Formula, System, Method, Remark, Overall reaction energy per removed atom [eV]
(100) ScF3 at the fivefold site, "reaction Sc* + 3 F* + 3 CH3SH(g) → Sc vacancy + Sc(SCH3)3(g) + 3 HF(g) at a top Sc atom (originally bonded to 5 F), periodic surface cell, 1.62 nm² in area", rev-vdW-DF2//r²SCAN+rVV10, r2SCAN+rVV10 missed its lab check on which materials etch; includes a rearrangement of the surface; the vacancy's form may be peculiar to r2SCAN+rVV10, 7.89